Simulation summary

With rev-vdW-DF2//r2SCAN+rVV10, we obtain for initially clean Ag(111) after adsorption of 1.2 Br atoms per nm² (surface area of 0.86 nm² per cell) (remark: r2SCAN+rVV10 missed its lab check on level shifts) a work function of 5.02 eV and a work function change relative to the unmodified surface of 0.28 eV.
Calculations on an adlayer of EtCp on Co/Si-terminated CoSi<sub>2</sub>(110) (in-plane cell area 1.21 nm²) with rev-vdW-DF2 (remark: lies above a mixture of thinner and denser layers in rev-vdW-DF2) yield a Φ at 4.1 adsorbates per nm² of 3.71 eV and a mean Bader charge per adsorbate at 4.1 per nm² of -0.59 e.
With RPBE//r2SCAN+rVV10, we obtain for S-covered ZrN(100) at a coverage of 1.2 S atoms/nm², starting from the clean surface (surface area of 0.84 nm² per cell) a work function of 3.54 eV and a work function change relative to the unmodified surface of 1.42 eV.
Calculations on initially clean Ir(100) after adsorption of 0.9 Br atoms per nm² (surface area of 1.18 nm² per cell) with RPBE//r2SCAN+rVV10 (remark: r2SCAN+rVV10 missed its lab check on level shifts) yield a work function of 5.10 eV and a work function change relative to the unmodified surface of -0.30 eV.
With rev-vdW-DF2, we obtain for the rhodium (100) surface with adsorbed HCOO (in-plane cell area 1.16 nm²) a Φ at 8.6 adsorbates per nm² of 6.02 eV, a mean Bader charge per adsorbate at 8.6 per nm² of -0.46 e, a Φ at 10.3 adsorbates per nm² of 7.14 eV and a mean Bader charge per adsorbate at 10.3 per nm² of -0.43 e.
Calculations on W(110), with half a layer of O in threefold hollows (2×1), after adsorbing 3.5 F per nm² (1.13 nm² cell) with RPBE//r2SCAN+rVV10 (remark: r2SCAN+rVV10 missed its lab check on level shifts) yield a work function of 5.19 eV and a work function change relative to the unmodified surface of 0.34 eV.
With r2SCAN, we obtain for an unsupported 0.72-nm-thick nanosheet with (100) faces, made of cubic Nb-Al compound Nb<sub>3</sub>Al (space group Pm-3n) (5-atomic-layer film, mixed Al–Nb termination at each surface) (remark: this method missed its lab check on elements' work functions; magnetic here, unlike the bulk, perhaps spuriously) a work function of 4.20 eV.
Calculations on initially bare Ta(110), after adsorbing 3.3 Cl per nm² (0.92 nm² cell) with RPBE//r2SCAN+rVV10 (remark: r2SCAN+rVV10 missed its lab check on level shifts) yield a work function of 4.19 eV and a work function change relative to the unmodified surface of -0.44 eV.
Calculations on initially bare NiSi(010), in the setting Pnma, whose b is the shortest axis, after adsorbing 7.1 N per nm² (1.13 nm² cell) with rev-vdW-DF2//r2SCAN+rVV10 (remark: a rebuilt layer, which a real surface needn't reach; the starting surface has a lower form) yield a work function of 4.92 eV and a work function change relative to the unmodified surface of 0.05 eV.
With r2SCAN on rescaled PBEsol geometries, we obtain for a free-standing 0.68 nm thick (111) film of Pt (space group Fm-3m) (3 atomic layers, with 7.5 N atoms/nm² adsorbed in an ordered layer on the top face) (remark: this method missed its lab check on elements' work functions) an electron work function W, mean of the top and bottom sides of 6.15 eV.
Calculations on a free-standing 0.47 nm thick (110) film of HfSi2 (space group Cmcm) (8 atomic layers, both faces Si-terminated and cut 0.38 Å above the next Si layer) with PBEsol on rescaled r2SCAN geometries (remark: this method missed its lab check on elements' work functions) yield a work function of 4.87 eV.
With r2SCAN+rVV10, we obtain for initially bare HfN(100), after adsorbing 7.4 F per nm² (0.81 nm² cell) (remark: r2SCAN+rVV10's magnetism here may be an artefact) a work function of 6.05 eV and a work function change relative to the unmodified surface of 3.60 eV.